Simulation summary

Calculations on rhombohedral Al2 As1 Si2 Y2 [R-3m] with r2SCAN+rVV10 yield an atomic volume of 21.2 Å³/atom.

With DFT (r2SCAN), we obtain for rhombohedral Ca1 O2 Y1 [R-3m] a G-modulus of 32 GPa and a Young's modulus E of 85 GPa.

Calculations on the (10-11) surface of hexagonal ZrP [P63/mmc] with DFT (r2SCAN) yield a surface formation energy of 1.60 J m-2.

Calculations on the (311) cubic Ba2 Bi1 O6 Sc1 surface [Fm-3m] with DFT (r2SCAN) (remark: may be polar) yield a surface formation energy of 1.12 J m-2.

Calculations on rhombohedral Lu1 O3 Rh1 [R3c] with hybrid DFT (HSE06) yield a calculated smallest valence-to-conduction band separation at the same k-point of 2.89 eV. When Lu1 O3 Rh1 (perovskite, Pnma) is measured, the band gap is 2.2 eV (approximate value).

Calculations on the (113) surface of ZrZn2Al [P4/mmm] with DFT-PBEsol yield a vacuum work function of 3.93 eV.

Calculations on monoclinic Bi1 O1 Rb3 [Cm] with hybrid DFT (HSE06) yield a calculated band gap of 1.24 eV.

With hybrid DFT (HSE06), we obtain for triclinic Sc1 Se2 Si1 Te1 [P-1] a calculated band gap of 1.64 eV.

Calculations on Zr2AlN [P63/mmc] with r2SCAN+rVV10 yield a formation energy of -1.24 eV atom⁻¹.

Calculations on the (0001) trigonal Cu4 Ir8 Te15 surface [P3m1] (slab: large) with DFT (r2SCAN) yield a ΔE_H* (r2SCAN) of -0.30 eV, a ΔE_S* (r2SCAN) of -1.15 eV and a r2SCAN adsorption energy of H relative to that of S of 0.85 eV.

With DFT (r2SCAN), we obtain for the (112) surface of NiGaSn [P4/nmm] (no spin) a vacuum work function of 4.45 eV.

With r2SCAN+U, we obtain for triclinic O17 Sn4 W4 [P1] (remark: the crystal is unstable) an energy required to liberate one O<sub>2</sub> molecule of 2.65 eV per molecule.